Simulation summary

r2SCAN run on SmPt2Cu3 [P6/mmm] finished: bulk modulus K = 152 GPa